Calculations on NV⁻ in diamond (ε = (−1.8, −1.8, −1.8)%, [¹³C] = 1.4%) with r²SCAN hyperfine tensors in a cluster-correlation expansion (single nuclei) yield a Ramsey time T2* of 0.785 µs.